Simulation summary

We ran PBEsol on substitutional Ni on the Co site in YbCo2 (Fd-3m) (1 in every 16 substituted) and found that its spin polarisation near the Fermi level is -57.18 % and its largest spin moment on one atom is 1.376 μB. When the (11-20) surface of Hf3Co2NiSi3 (P3m1) (7.9 Å film) is calculated with HSE06, the computed band gap is 0.00 eV. When the (001) surface of Ti2TaW2Mo4 (C2/m) (6.7 Å film) is calculated with HSE06, the work function is 4.65 eV. When the Ta8Nb3 (1 1 0) surface (C2/m) (film 4.4 angstroms in thickness) is calculated with HSE06 (remark: doubtful: it includes the strain energy of another functional's geometry), the surface energy is 2.67 J/m². When Y3Ru4Bi (C2/m) is calculated with MS-B86bl, the volume is 19.1 Å³ per atom. When a neutral Au vacancy defect (site 7 of 7) in SrPtAu11 (P-1) (periodic cell with 26 atoms) is calculated with vdW-DF3-opt1, the density of states within about 0.4 eV of the Fermi level is 0.288 states/eV per atom. When a neutral Al-on-Zn antisite defect (next to 3 Al and 6 Mg) in MgZnAl (P31m) (periodic cell with 27 atoms) is calculated with PBEsol+D3, the density of states within about 0.4 eV of the Fermi level is 0.328 states/eV per atom. We ran HISS+SOC on an atomically thin sheet of W2Mo3S6Se4 (Cm) (2-layer stack) and found that its ionization potential is 5.83 eV. We ran PBEsol on Y6Zn5Al (Cmmm) and found that its bulk modulus is 67 GPa. We ran r2SCAN+SOC on a neutral Pt vacancy in Mg3Y3IrPt2 (P31m) (27-atom cell) and found that its density of states within about 0.4 eV of the Fermi level is 0.647 states/eV per atom. When Mg2CoBr6 (P-31m) is calculated with BEEF-vdW, the net magnetic moment is 0.33 μB per atom. When substitutional Sn on the P site in Sr2CaP2O8 (R-3m) (1 in every 8 substituted) is calculated with PBEsol, the net spin moment of the cell is 1 μB and the largest spin moment on one atom is 0.310 μB.